Computed values

Task: estimate the ωB97M-V/SMD//B3LYP-D4 result for the acidic hydrolysis of PH(O)(OCH2CH3)-OCH2CH3 at the P-O bond by H3O⁺ in aqueous solution (3 extra explicit H2O, [etchant] = 1 M, associative pathway) (remark: this method missed its lab check; probably too high, as the hydronium must stay beside the bond).
Answer: G(reactant complex) − G(separated reactants) at 25 °C 21.2 kJ mol⁻¹, G_rel of the 1st TS (forming P–O bond, 25 °C, zero at separated reactants) 116.8 kJ mol⁻¹, G_rel of the 1st intermediate (adduct, T = 25 °C, referenced to separated reactants) 98.9 kJ mol⁻¹, G_rel of the 2nd TS (H transfer, 25 °C, reference: reactants at infinite separation) 103.1 kJ mol⁻¹ and Gibbs energy ΔG of the 2nd intermediate (addition complex) relative to the infinitely separated reactants at 25 °C 101.5 kJ mol⁻¹